DFT results

With r²SCAN+rVV10 with HSE06 band edges, we obtain for R-3m MgAl2Se4(0001) on Pnma YF3(101) a VBM of MgAl$_2$Se$_4$ relative to YF$_3$ of 5.13 eV and a CBM of MgAl$_2$Se$_4$ relative to YF$_3$ of -3.22 eV. Calculations on hexagonal InGaO$_3$(11-20) grown on anti-bixbyite Mg$_3$P$_2$(100) with r²SCAN+rVV10 with HSE06 band edges yield a VBM of InGaO$_3$ relative to Mg$_3$P$_2$ of -2.59 eV and a CBM of InGaO$_3$ relative to Mg$_3$P$_2$ of -1.53 eV.